Simulation summary

* zinc-blende beryllium telluride: LDA+SOC hole effective mass (harmonic mean over directions) 0.248 m_e
* C$_{4}$H$_{5}$BrClN$_{3}$ (No. 2): HISS calculated bandgap 3.92 eV
* AuCu$_{2}$GaMg$_{4}$ (No. 166): MACE-MPA-0 (machine-learned potential) formation energy -0.24 eV atom⁻¹
* Ag$_{3}$Zn$_{8}$ (No. 12): hybrid DFT (HSE06) calculated bandgap 0.00 eV
* Na2LiFeH6 (P-3m1): DFT (PBEsol) ρ 1.786 g/cm³, mean nearest-neighbour (NN) spacing 1.783 Å, cell parameter a 5.057 Å, c-axis lattice parameter 4.819 Å, average nearest-neighbor distance at the 6-coordinate Fe site 1.590 Å
* CH7Ga3O (P-1): MS-B86bl calculated E$_{g}$^dir 3.011 eV
* FeHfTa$_{4}$ (No. 12): rMS-RPBEl DOS near E$_{F}$ (about ±0.2 eV) 1.034 states/eV per atom, spin polarization near E$_{F}$ 1.47 %, maximum spin magnetic moment on a single atom 1.280 μB
* MnFe2Ni8 (C2/m), +1.2% uniaxial strain along [100]: PET-OMat-S (machine-learned potential) volume per atom 11.2 Å³/atom
* O$_{6}$Pb$_{2}$ScTa (No. 127), -3% uniaxial strain along [100]: DFT (r2SCAN) E$_{strained}$ − E$_{unstrained}$ 9.047 meV atom⁻¹, σ$_{uniaxial}$ (tensile > 0) -7.000 GPa
* MgTe$_{2}$Zr (No. 194): MACE-MPA-0+D3(BJ) (machine-learned potential) elastic stiffness coefficient c$_{44}$ 59.35 GPa, Poisson's ratio (Voigt–Reuss–Hill average) 0.256, longitudinal wave velocity of the polycrystalline aggregate 4.526 km/s, transverse elastic wave velocity in the polycrystal 2.591 km/s, Θ$_{D}$ (elastic) 297.4 K
* Ca$_{2}$GaPd$_{2}$Sn$_{3}$ (No. 8): PET-OMat-S (machine-learned potential) B$_{0}$ 56 GPa
* Cs2Sn2STe2 (C2/m): CAM-B3LYP calculated bandgap 3.03 eV
* Ag$_{2}$Al$_{3}$Ni (No. 156): MACE-MPA-0 (machine-learned potential) elastic stiffness coefficient c$_{44}$ 25.56 GPa, Poisson's ratio (Voigt–Reuss–Hill average) 0.352, longitudinal wave velocity of the polycrystalline aggregate 4.517 km/s, transverse elastic wave velocity in the polycrystal 2.158 km/s, Θ$_{D}$ (elastic) 289.3 K
* Au$_{2}$CuO$_{4}$P (No. 1), on the lattice of Au2CuAsO4: DFT (PBEsol) calculated E$_{g}$^dir 0.702 eV
* Si$_{6}$TaV$_{2}$ (No. 21): DFT (r2SCAN) DOS near E$_{F}$ (about ±0.2 eV) 0.443 states/eV per atom
* La3Pd2O7 (I4/mmm): DFT (r2SCAN) ρ 7.433 g/cm³, mean nearest-neighbour (NN) spacing 2.158 Å, cell parameter a 4.013 Å, c-axis lattice parameter 20.58 Å, average nearest-neighbor distance at the 6-coordinate Pd site 2.068 Å
* MnNi2Al4 (R-3m): r2SCAN+rVV10 (remark: doubtful) formation energy -0.53 eV atom⁻¹
* F$_{6}$In$_{2}$MoNa (No. 123), P4/mmm order with 67% unlike pairs: DFT (PBEsol) net magnetic moment μ 0.30 μB/atom
* Cl$_{2}$K (No. 12): vdW-DF-cx B$_{0}$ 13 GPa
* ytterbium dodecaboride (No. 225): PET-OMat-S (machine-learned potential) (remark: without LO-TO splitting) top zone-centre optical mode 1057 1/cm
* Cs$_{3}$O$_{2}$S$_{2}$Ta (No. 44): DFT (r2SCAN) electron effective mass 0.56 m_e
* Ir$_{4}$Mg$_{3}$Nb (No. 139): HISS DOS near E$_{F}$ (about ±0.4 eV) 0.207 states/eV per atom
* tin disulfide (No. 166): r2SCAN+D3(BJ) calculated bandgap 1.71 eV; vs experimental value: SnS2 (hexagonal, P-3m1): band gap 2.22 eV (300 K)
* Sr2RuAlO6 (Fm-3m), -1% biaxial strain in the (001) plane: BEEF-vdW (remark: not the ground state) net magnetic moment μ 0.29 μB/atom